cubic intermetallic MgMnAu2 (Fm-3m)
functional: r²SCAN
volume magnetization μ0M: 0.74 T
spin polarization P at the Fermi energy: -26 %

tetragonal intermetallic TiCuSn4 (P4/mcc)
functional: r²SCAN
volume magnetization μ0M: 0.11 T
spin polarization P at the Fermi energy: -8 %

Sc6TcTl2 (P-62m)
functional: r²SCAN
volume magnetization μ0M: 0.094 T
spin polarization P at the Fermi energy: -12 %

trigonal thallium neptunium molybdenum oxide (TlNpMoO6) (P-31c)
functional: r²SCAN
volume magnetization μ0M: 0.15 T

monoclinic Ag3PtCl6F2 (C2/m)
functional: r²SCAN
volume magnetization μ0M: 0.043 T
spin polarization P at the Fermi energy: -62 %

monoclinic cesium protactinium plutonium telluride (Cs2Pa2PuTe6) (C2/m)
functional: r2SCAN+rVV10
volume magnetization μ0M: 0.19 T
spin polarization P at the Fermi energy: 100 %

orthorhombic intermetallic TiNiAl (Amm2)
functional: r²SCAN
volume magnetization μ0M: 0.25 T
spin polarization P at the Fermi energy: 11 %

FeNi (C2/m)
functional: r²SCAN
volume magnetization μ0M: 1.81 T
spin polarization P at the Fermi energy: -55 %
measured: FeNi (Fm-3m): saturation magnetisation = 1.596 T (298 K)

GdAuSi (P63/mmc)
functional: r²SCAN
volume magnetization μ0M: 1.33 T
spin polarization P at the Fermi energy: 47 %

monoclinic MoC3OS2Cl7 (Pc)
functional: r2SCAN+U+rVV10
volume magnetization μ0M: 0.038 T

Cr3Te4 (C2/m)
functional: r2SCAN+rVV10
volume magnetization μ0M: 0.68 T
spin polarization P at the Fermi energy: 99 %
measured: saturation moment per atom = 0.986 μB (monoclinic)

rhombohedral bismuth magnesium indium oxide (Bi2MgInO6) (R3)
functional: r²SCAN
volume magnetization μ0M: 0.086 T

tetragonal intermetallic Ba3YMg4 (P4/mmm)
functional: r²SCAN
volume magnetization μ0M: 0.006 T
spin polarization P at the Fermi energy: -7 %

rhombohedral intermetallic CoNiCu2 (R3m)
functional: r²SCAN
volume magnetization μ0M: 0.65 T
spin polarization P at the Fermi energy: -51 %

tetragonal Sr2NiO3F (I4mm)
functional: r2SCAN+U
volume magnetization μ0M: 0.13 T
spin polarization P at the Fermi energy: 100 %

tetragonal silver neptunium fluoride (Ag3NpF8) (I4/mmm)
functional: r²SCAN
volume magnetization μ0M: 0.13 T
spin polarization P at the Fermi energy: 100 %

monoclinic potassium lead plutonium bromide (KPb2PuBr8) (P2/m)
functional: r2SCAN+U
volume magnetization μ0M: 0.13 T

hexagonal zirconium rhodium gallium germanide (Zr3RhGa3Ge2) (P-62m)
functional: r²SCAN
volume magnetization μ0M: 0.034 T
spin polarization P at the Fermi energy: 4 %

monoclinic Sr6Bi2AsSe (P21/c)
functional: r2SCAN+rVV10
volume magnetization μ0M: 0.030 T
spin polarization P at the Fermi energy: 91 %

Zr2(PO4)3 (R-3c)
functional: r²SCAN
volume magnetization μ0M: 0.044 T
spin polarization P at the Fermi energy: -96 %

triclinic intermetallic V13Mn2 (P-1)
functional: r²SCAN
volume magnetization μ0M: 0.17 T
spin polarization P at the Fermi energy: -10 %

monoclinic MnTeSe4 (C2/m)
functional: r2SCAN+rVV10
volume magnetization μ0M: 0.24 T
spin polarization P at the Fermi energy: 87 %

monoclinic lithium lanthanum technetium oxide (LiLa2TcO6) (P21/c)
functional: r²SCAN
volume magnetization μ0M: 0.19 T

monoclinic lithium manganese scandium sulfide (LiMnSc4S8) (Cm)
functional: r²SCAN
volume magnetization μ0M: 0.16 T